hydroxylated monoclinic HfO2(-111) surface (2.3 terminal OH/nm², 2.3 bridging OH/nm²), surface Hf atom (bonded to 6 O, and to N of the adsorbate; 1.8 Å below the adsorbate-free surface's top heavy atom; one of 2 alike) beside the adsorbed product of the step O-H* + HfCp(NMe2)3 → O-Hf(C5H5)(NMe2)2* + HNMe2, surface coverage 0.76 nm⁻² by HSE06 ΔSCF on r2SCAN+rVV10 geometries (remark: its lab check passed, but had no case like this; the product may have lower forms; less sure for a transition metal in a compound) -> core-level Hf 4f7/2 binding-energy shift (relative to the substrate's own line) 0.02 eV
ZrF2 + O channel of gas-phase ZrOF2 dissociation by r2SCAN-D4//ωB97X-D3(BJ) (remark: not checked against measurements; a ground state's spin is unsure) -> bond dissociation energy at 0 K 7.47 eV
CH2C(O)CCO adsorbed on the Ir(211) surface by rev-vdW-DF2 (remark: this method missed its lab check) -> formation energy (against CH4(g), H2O(g) and H2(g)) 4.47 eV
InGaZnO4 [P2/m], vacancy of In, Ga and Zn ordered in rows, charge -1, spin 1, on the In site with 6 O at a mean 2.19 Å, about C2h symmetry, nucleus: In with 6 O at 2.12 to 2.28 Å, 3.98 Å from the atom with the most spin, mean of 2 alike by PBEsol on HSE06 geometries (remark: this charge is never the stable one) -> quadrupole coupling eQVzz/h of ¹¹⁵In -133 MHz, net spin on the atom (in its Voronoi cell) -0.001 electrons
elementary step Ta(CH3)3Cl2* + AlH3* → Ta(CH3)3Cl* + AlH3Cl* on Al-terminated Al3Ta(110) by harmonic transition-state theory on optB88-vdW//rev-vdW-DF2 (remark: the same calculation in rev-vdW-DF2 missed its lab check on barriers; an adsorbed state has a lower form, perhaps behind a barrier; a lower path, on which other bonds change too, may exist) -> log10 of the forward rate constant in s⁻¹ (200 °C, per site at unit coverages) 1.8, log10 of the forward rate constant in s⁻¹ (300 °C, per site at unit coverages) 3.6, log10 of the forward rate constant in s⁻¹ (400 °C, per site at unit coverages) 4.8
clean TiN(100), reaction RuO4 → RuO3* + O* at a full inhibitor layer of butylphosphonic acid (bound by BuPO3H2 → PC4H10O3* + ½ H2; 5.6 per nm²), less one molecule per cell,, 1.78 nm² surface unit cell by optB88-vdW//r2SCAN+rVV10 (remark: not checked against measurements; a surface atom is drawn up, over an unknown barrier; from a constrained structure, not a true saddle; its electronic state is in doubt) -> transition-state energy (relative to the separated reactants) -2.58 eV, shift of the transition-state energy by the inhibitor (inhibited less uninhibited surface, each at its best site) 3.49 eV
non-crystalline RuO2 skin on Ru(0001) carrying 3.8 OH groups per nm² (native oxide of ruthenium, modelled), reaction O-H* + MoOCl4 → O-MoOCl3* + HCl, 1.57 nm² supercell, gas pressure 10 Pa by transition-state theory on rev-vdW-DF2//r2SCAN+rVV10 (remark: not checked against measurements; its electronic state is in doubt; one patch of a glass that a learned potential made; other bonds change too; with estimated vibrations) -> Arrhenius activation energy of desorption of the gaseous product (250 °C) 0.38 eV, log10 of the rate constant of desorption of the gaseous product in s⁻¹ (250 °C) 11.5
amorphous Si3N4 with 4.3 F and 4.3 NH per nm², surface Si atom (bonded to F and 3 N; 1.5 Å below the surface's top heavy atom; one of 4 alike) by PBEsol ΔSCF on r2SCAN+rVV10 geometries (remark: its lab check passed, but had no case like this; one small patch, and a learned potential made the glass; the surface is metastable, as it has a lower form) -> core-level Si 2p3/2 binding energy (from the vacuum level, calibrated to one measured line) 107.78 eV, core-level Si 2p3/2 binding-energy shift (relative to the substrate's own line) 0.93 eV
the gas-phase dissociation TiF4(PMe3)⁺ (in loosely held pieces) → TiF4 + PMe3⁺ by ωB97M-V//ωB97X-D3(BJ) (remark: not checked against measurements) -> dissociation energy at 0 K 0.49 eV
AlN [P63mc], S on N's site at the I2 stacking fault on (0001), charge +1 by r²SCAN -> Bader charge of S (on the site nearest the fault plane) -1.74 e, distance from S to its nearest atom (on the site nearest the fault plane) 2.209 Å, Bader charge of S (far from the fault) -1.74 e, distance from S to its nearest atom (far from the fault) 2.208 Å
Ru/W(2 ML)/Ta(110) (single adatom, pseudomorphic film) by transition-state theory on r2SCAN+rVV10 (remark: not checked against measurements; the added element's arrangement is assumed) -> rate per path of hopping in the easiest direction (25 °C) 0.013 s⁻¹, rate per path of hopping in the easiest direction (100 °C) 8.5 s⁻¹, rate per path of hopping in the easiest direction (250 °C) 14000 s⁻¹, rate per path of hopping in the easiest direction (400 °C) 880000 s⁻¹
an adatom of H on free-standing monolayer MoS2 (2H) under 4% biaxial tension by HSE (remark: depends on the cell's size; not checked against measurements) -> formation energy when neutral (from H2 gas) 1.19 eV
O2 on β-Ga2O3(010) with a fluorinated surface of 2.9 terminal and 8.7 bridging F per nm², molecularly adsorbed at 0.73 per nm² by HSE06-D3//r2SCAN+rVV10 (remark: not checked against measurements; the surface is metastable, as it has a lower form) -> adsorption energy (negative if bound) -0.16 eV
RuCl4* + H* → RuCl3* + HCl* step on the (0001) surface of Ru by r2SCAN+rVV10//rev-vdW-DF2 (remark: this method puts whole depositions too far uphill) -> reaction energy (each species adsorbed separately) 2.22 eV
gas-phase ion-pair formation e⁻ + Ca(allyl) → Ca⁺ + allyl⁻ + e⁻ by r2SCAN-D4//ωB97X-D3(BJ) (remark: not checked against measurements) -> thermochemical threshold energy at 0 K 7.30 eV
Cl interstitial in amorphous Ga-Zn-O (Ga:Zn = 1:1), at a site where it rests at charge -1 as a chloride ion, with Cl bonded to Zn at 2.34 Å, Ga at 2.58 Å, Zn at 2.79 Å, Fermi level at the conduction band minimum, against ½Cl2 by HSE (remark: a learned potential made the glass; not checked against measurements; one site in one model) -> formation energy (charge -1) -1.05 eV
gas-phase reaction SiHBr2⁻ → SiHBr + Br⁻ by ωB97M-V//ωB97X-D3(BJ) (remark: not checked against measurements) -> dissociation energy at 0 K 1.88 eV
gas-phase electron-impact dissociative ionization In(PH3) + e⁻ → PH3⁺ + In + 2e⁻ by B2GP-PLYP-D3(BJ)//ωB97X-D3(BJ) (remark: not checked against measurements) -> thermochemical threshold energy at 0 K 9.82 eV
dissociative ionization of gas-phase BFCl by electron impact to give BCl⁺ + F + 2e⁻ by r2SCAN-D4//ωB97X-D3(BJ) (remark: not checked against measurements) -> thermochemical threshold energy at 0 K 15.32 eV
H-loss channel forming SiH2Cl⁻ in DEA to gaseous SiH3Cl by r2SCAN-D4//ωB97X-D3(BJ) (remark: not checked against measurements) -> thermochemical threshold energy at 0 K 2.01 eV
amorphous Al2O3 with 7.2 OH per nm², reaction Mo(cht)(CO)3 → Mo(cht)(CO)2* + CO (Mo(cht)(CO)3 = tricarbonyl(cycloheptatriene)molybdenum) at a full inhibitor layer of bis(dimethylamino)dimethylsilane (bound by SiMe2(NMe2)2 + H* → SiC4H12N* + C2H7N; 1.8 per nm²), less one molecule per cell,, 1.11 nm² cell, gas at 10 Pa by transition-state theory on HSE06-D3(BJ)//r2SCAN+rVV10 (remark: not checked against measurements; one patch of a glass that a learned potential made; the slab has a lower form; with estimated vibrations) -> log10 of the net rate per site in s⁻¹, ignoring competing reactions (150 °C) -8.0, log10 of the net rate per site in s⁻¹, ignoring competing reactions (250 °C) -6.9, log10 of the net rate per site in s⁻¹, ignoring competing reactions (350 °C) -6.2
an adlayer of OH on Si-terminated CoSi2(111), 1.12 nm² cell by RPBE//rev-vdW-DF2 (remark: not checked against measurements; the surface itself rearranges; may be far too high, as forms that rebuild the surface were set aside) -> mean formation energy per adsorbate (17.9 per nm², against H2O(g) and H2(g)) -0.25 eV
AlN:As (wurtzite, 4.17% of anion sites substituted), Al48N46As2 supercell, cell shape and volume relaxed to zero stress by HSE (remark: not checked against measurements) -> lattice constant a 3.141 Å, lattice constant c 5.024 Å
0°-aligned WSe2/WSe2 bilayer (bottom layer AbA, top layer BcB), +2% equibiaxial strain, bottom-up stacking notation, uppercase anions by r2SCAN+rVV10 (remark: not checked against measurements) -> interlayer spacing between the facing atomic planes 3.253 Å, electrostatic potential step (vacuum above minus below) -53.9 mV, interlayer shear mode of rigid layers 14.2 cm-1, interlayer breathing mode of rigid layers 24.7 cm-1, splitting of the top two valence bands at K 61 meV, mean electrostatic potential at the upper layer's atoms minus the lower's -53.1 mV
non-crystalline In–Ga–Zn oxide with [In]:[Ga]:[Zn] = 2:1:1, O atom (bonded to 3 In and 1 Zn at 1.97 to 2.34 Å), defect-free, melt-quenched sample 3 by LAK on r2SCAN geometries (remark: such values missed their lab check; a learned potential made the glass) -> quadrupole coupling C_Q of ¹⁷O -1.88 MHz
gas-phase reaction Rh(MeCp)(chd) → Rh(cyclo[CH2CHCHCHCHCH]) + cyclo[C(CH3)CHCH2CHCH], chd: 1,3-cyclohexadiene by rev-vdW-DF2//PBE0-D3(BJ) (remark: the same calculation in ωB97M-V missed its lab check on main-group barriers; the saddle lies below the separated products) -> activation enthalpy at 298 K (one step) 250.9 kJ/mol
aqueous oxidation of the Ge-H bond of GeH(GeH3)2-H (a cluster model of germanium) by H2O2 with HF, 3 additional explicit water molecules, 1 M preassociated etchant, single-step oxidation by LC-ωPBE-D3(BJ)/SMD//B3LYP-D4 (remark: this method missed its lab check; B3LYP-D4 and ωB97M-V disagree, so the saddle may be misplaced; ωB97M-V's barriers for Ge and SiGe are far above those from measured etch rates) -> Gibbs energy barrier at 25 °C (largest rise from the reactants or any minimum reached first) 164.0 kJ/mol, log10 of the Eyring rate per bond in s⁻¹ (25 °C, 1 mol/L of preassociated etchant) -15.9
amorphous In-Zn-O with In:Zn = 1:3, O atom (neighbours In at 2.13 Å (which has 6 O), In at 2.15 Å (6 O), In at 2.16 Å (6 O), Zn at 2.28 Å (3 O); 3.62 Å from the defect) at an O vacancy (charge 0; the missing O was bonded to 1 In and 3 Zn; nearest metals Zn at 1.7 Å, Zn at 1.9 Å, In at 2.2 Å, Zn at 2.4 Å and Zn at 3.1 Å) by LAK on r2SCAN geometries (remark: such values missed their lab check; a learned potential made the glass; it may ionize in a larger cell) -> quadrupole coupling C_Q of ¹⁷O 3.14 MHz, field-gradient asymmetry η 0.39
bare Mo(110) surface, ordered monolayer of the thiol C6H6S (R-SH → RS* + ½ H2, R = phenyl), 4.09 molecules/nm², 2 per cell by BEEF-vdW on rev-vdW-DF2 geometries (remark: not checked against measurements) -> reaction energy per molecule (from the uncoated surface and the gas, negative if favourable) -2.42 eV, work function of the uncoated surface 4.80 eV
amorphous In-Ga-Zn oxide (In:Ga:Zn = 1:3:2), O atom (bonded to 1 Ga and 2 Zn; 3.65 Å from the defect) at interstitial H (charge +1; as a hydroxyl; nearest metals Zn at 2.4 Å, Zn at 2.5 Å, In at 2.6 Å, Ga at 2.6 Å and In at 2.7 Å) by r²SCAN (remark: such values missed their lab check; a learned potential made the glass) -> quadrupole coupling C_Q of ¹⁷O 3.74 MHz, field-gradient asymmetry η 0.72
tetragonal Ta3B2 [P4/mbm], cell and coordinates from the r²SCAN meta-GGA by GGA-PBEsol -> mean Fermi velocity 6.65 ×10⁵ m/s
bare copper(111) versus amorphous HfO2, OH coverage 6.7 nm⁻², initial uptake of bis(cyclopentadienyl)dimethylhafnium after the inhibitor (dimethylamino)trimethylsilane (100 Pa; a full layer wherever it stays), precursor pressure of 10 Pa by transition-state theory on rev-vdW-DF2//r2SCAN+rVV10 (no better than guessing on published processes) (remark: this method missed its lab check on sticking probabilities; first steps on ideal surfaces, not a film's selectivity; one patch of a glass that a learned potential made; the limits are for a further step that takes 1 s or no time; this approach missed its lab check on selectivity; uptake on Cu(111) may be too high; uptake on HfO2 is rough) -> lower limit of log10 of the uptake rate on Cu(111) over that on HfO2 (150 °C) 12.5, lower limit of log10 of the uptake rate on Cu(111) over that on HfO2 (250 °C) 10.1, upper limit of log10 of the uptake rate on Cu(111) over that on HfO2 (150 °C) 18.2, upper limit of log10 of the uptake rate on Cu(111) over that on HfO2 (250 °C) 14.8